Computed values

triclinic CsSnGaF$_{6}$ (P1) by DD-r2SCANH -> theoretical largest spacing between adjacent energy levels near the Fermi level 7.791 eV, theoretical gap between the highest occupied and lowest unoccupied levels 7.791 eV
SrGe$_{2}$As$_{2}$, V$_\text{Sr}^{0}$ center in a sheet, supercell of 35 atoms by HSE -> theoretical largest spacing between adjacent energy levels near the Fermi level 0.874 eV
InGa4AlSb6 (Cm), neutral Ga-on-Sb antisite (site 3 of 4), 36-atom cell by HSE -> theoretical largest spacing between adjacent energy levels near the Fermi level 0.513 eV, theoretical gap between the highest occupied and lowest unoccupied levels 0.000 eV
triclinic InAl$_{5}$P$_{2}$As$_{4}$ (P1), In$_\text{Al}^{0}$ center (site 4 of 5), supercell of 24 atoms by HSE -> theoretical largest spacing between adjacent energy levels near the Fermi level 2.320 eV, theoretical gap between the highest occupied and lowest unoccupied levels 2.320 eV
rhombohedral H$_{3}$SBr (R3m) by MS2 -> theoretical largest spacing between adjacent energy levels near the Fermi level 4.924 eV, theoretical gap between the highest occupied and lowest unoccupied levels 4.924 eV
triclinic ordered PbS$_{0.5}$Te$_{0.5}$ (P$\bar{1}$) by r2SCAN50 -> theoretical largest spacing between adjacent energy levels near the Fermi level 2.781 eV, theoretical gap between the highest occupied and lowest unoccupied levels 2.781 eV
orthorhombic Rb$_{2}$GeClBr$_{3}$ (Immm), V$_\text{Cl}^{0}$ center, supercell of 35 atoms by GGA-PBEsol -> theoretical largest spacing between adjacent energy levels near the Fermi level 1.145 eV, theoretical gap between the highest occupied and lowest unoccupied levels 0.000 eV
monoclinic Ga$_{2}$S$_{3}$ (Cc), Mn$_\text{Ga}$ center (site 1 of 2), 1-in-24 replacement by HSE -> theoretical largest spacing between adjacent energy levels near the Fermi level 1.913 eV, total magnetic moment per cell 4 Bohr magnetons, highest spin magnetic moment among all atomic sites 4.380 Bohr magnetons; vs measured: undoped Ga2S3 (Cc): band gap 2.8 eV
monoclinic Ba$_{2}$TeS$_{4}$ (P2$_{1}$/m) by LDA -> theoretical largest spacing between adjacent energy levels near the Fermi level 1.286 eV, theoretical gap between the highest occupied and lowest unoccupied levels 1.286 eV
monoclinic K$_{2}$Cd$_{2}$STe$_{2}$ (C2/m), V$_\text{Te}^{0}$ center, supercell of 28 atoms by DD-r2SCANH -> theoretical largest spacing between adjacent energy levels near the Fermi level 1.818 eV, theoretical gap between the highest occupied and lowest unoccupied levels 1.818 eV
rhombohedral ordered Zn$_{0.5}$Cd$_{0.5}$Te (R3m), Sb$_\text{Zn}$ center, 1-in-7 replacement by vdW-DF-cx (remark: doubtful: a missing or small moment may come from starting with too little spin, or none) -> theoretical largest spacing between adjacent energy levels near the Fermi level 1.022 eV, theoretical gap between the highest occupied and lowest unoccupied levels 0.000 eV
BaSiSe3 (C2/m), As substituting for Se (3-fold site), 8.33% As by HSE -> theoretical largest spacing between adjacent energy levels near the Fermi level 1.328 eV, theoretical gap between the highest occupied and lowest unoccupied levels 1.262 eV, total magnetic moment per cell 1 Bohr magnetons, highest spin magnetic moment among all atomic sites 0.350 Bohr magnetons
monoclinic Na$_{2}$BiInSe$_{4}$ (P2/m), V$_\text{Na}^{0}$ center (site 2 of 2), supercell of 32 atoms by PBEsol+D3(BJ) -> theoretical largest spacing between adjacent energy levels near the Fermi level 0.575 eV, theoretical gap between the highest occupied and lowest unoccupied levels 0.000 eV
trigonal In$_{5}$AlP$_{5}$Sb (P3m1), V$_\text{Al}^{0}$ center, supercell of 48 atoms by HSE (remark: doubtful: the moment doesn't fit the electron count, so bands are partly filled on this k-mesh) -> theoretical largest spacing between adjacent energy levels near the Fermi level 0.244 eV, theoretical gap between the highest occupied and lowest unoccupied levels 0.000 eV, total magnetic moment per cell 2 Bohr magnetons, highest spin magnetic moment among all atomic sites 0.382 Bohr magnetons
monoclinic CsSrN$_{9}$ (C2/c), V$_\text{Sr}^{0}$ center, supercell of 44 atoms by HSE -> theoretical largest spacing between adjacent energy levels near the Fermi level 3.960 eV, theoretical gap between the highest occupied and lowest unoccupied levels 1.222 eV, total magnetic moment per cell 2 Bohr magnetons, highest spin magnetic moment among all atomic sites 0.196 Bohr magnetons
CsLiTlBi (R3m) by GGA-PBEsol -> theoretical largest spacing between adjacent energy levels near the Fermi level 0.340 eV, theoretical gap between the highest occupied and lowest unoccupied levels 0.340 eV